DFT results

SCAN predicts that perovskite YGaO3 (Pnma) (remark: doubtful: it includes the strain energy of another functional's geometry) has a ΔHf of -3.07 eV/atom. GGA-PBEsol predicts that a neutral vanadium vacancy defect in tetragonal V-Ru-Zn compound VRu2Zn (P4/mmm, #123) (32-atom cell) has a N(E) within ~0.4 eV of EF of 0.841 states/eV per atom. MACE-MPA-0 (machine-learned potential) gives rhombohedral Mg-Rh-Bi compound MgRh2Bi4 (R-3m, #166) a Voigt–Reuss–Hill shear modulus of 20.87 GPa, a Young's modulus (Voigt–Reuss–Hill average) of 54.84 GPa, a C11 of 74.25 GPa, a C12 of 35.52 GPa, a C13 of 36.89 GPa and a C33 of 75.12 GPa. GGA-PBEsol predicts that triclinic ordered Ni2BiSbAs0.5P1.5 (P1, #1) has a N(E) within ~0.4 eV of EF of 0.431 states/eV per atom and a ΔE_mix vs. P21 Ni2BiSbAs2 and P21 Ni2BiSbP2 of 7.679 meV per atom. PET-OMAD-S (machine-learned potential) gives a Mg atom occupying a Bi lattice site (5-fold site) in triclinic Sr-Pd-Bi compound SrPd2Bi2 (P-1, #2) (1 in 12) an energy of substitution of 0.34 eV. r2SCAN meta-GGA predicts that Al substituting for Cr in Cr2MoVN4 (P-6m2) (25% Al) has a N(E) within ~0.4 eV of EF of 0.405 states/eV per atom. HSE06 hybrid DFT gives the (001) facet of orthorhombic strontium calcium telluride (SrCa2Te3) (Immm, #71) (6.8 Å film) an E_vac − E_CBM of 2.95 eV. GGA-PBEsol predicts that the (100) facet of monoclinic Cd1 P1 Sb1 (C2, #5) (4.4 Å film) has an ionization energy of 4.46 eV. r2SCAN meta-GGA gives a (001) film of cesium mercury gallium selenide (CsHg2GaSe4) (about 9 Å thick (on the ordered crystal's own axes)) an E_vac − E_CBM of 3.72 eV. PET-OMat-S (machine-learned potential) predicts that the (100) facet of tetragonal Ba-Ag-Al compound BaAg2Al2 (P4/nmm, #129) (4.6 Å film) has a γ_surf of 0.60 J m-2. HSE06 hybrid DFT predicts that the (101) surface of Mo4Rh5Zn (P4/mmm) (10.8 Å film) has a work function of 4.14 eV. r2SCAN meta-GGA gives the (010) facet of monoclinic C1 Fe2 Sn2 Y2 (C2/m, #12) (8.1 Å film) (remark: doubtful) a γ_surf of 1.36 J m-2. HISS+SOC gives the (110) facet of CaIrO3-type magnesium metagermanate (5.4 Å film) an E_vac − E_CBM of 2.91 eV. r2SCAN+D3(BJ) predicts that monoclinic ordered HfS1.6Se0.4 (C2/m, #12) has an average layer-to-layer distance of 5.967 Å. rev-vdW-DF2 predicts that a neutral C self-interstitial in trigonal C1 Hf1 S1 Zr1 (P-3m1, #164) (32-atom cell, from the pure elements) (remark: doubtful: it includes the strain energy of another functional's geometry) has a formation energy E_f of 2.84 eV. vdW-DF2 predicts that rhombohedral Sc-Pd-Ni-Zn compound Sc4PdNi2Zn (R-3m, #166) (remark: doubtful: it includes the strain energy of another functional's geometry) has a ΔHf of -0.58 eV/atom. RPA@r2SCAN predicts that FeCoN2 (P-4m2) has a ΔE_mix vs. F-43m CoN and F-43m FeN of -27.73 meV per atom. r2SCAN meta-GGA gives the (0001) surface of Co2Si3 (P-3m1) (9.3 Å film) an avg. NN distance rNN of 2.284 Å, a film thickness (nucleus to nucleus) of 7.850 Å and a separation of the closest pair of atoms of 2.258 Å. HSE12 gives a sheet of monoclinic magnesium vanadium chloride (MgV2Cl6) (C2/m, #12) (2 layers) (remark: not the ground state) an ionization energy of 6.91 eV. r2SCAN meta-GGA gives a Ge atom occupying an In lattice site (site 2 of 3) in triclinic As1 In3 Se4 Zn1 (P1, #1) (1 in 12) an energy of substitution of 1.83 eV. r2SCAN+rVV10 gives the (100) facet of orthorhombic Cu1 Ge2 P3 (Imm2, #44) (7.6 Å film) a γ_surf of 1.02 J m-2. GGA-PBEsol predicts that the (11-20) facet of hexagonal manganese iridium nitride (Mn2IrN) (P-6m2, #187) (11.9 Å film) (remark: doubtful) has a N(E) within ~0.2 eV of EF of 0.939 states/eV per atom, a spin polarization P close to the Fermi level of 4.65 % and a maximum local spin moment of 2.508 μ_B. PET-OMat-S (machine-learned potential) predicts that a Co atom occupying an Al lattice site (site 2 of 2) in monoclinic aluminum zirconium carbide (Al4Zr2C5) (C2/m, #12) (1 in 12) has an energy of substitution of 1.98 eV. GGA-PBEsol predicts that monoclinic V-Mo compound V3Mo8 (C2/m, #12) (remark: without LO-TO splitting) has a highest Γ-point phonon frequency of 298 cm^-1.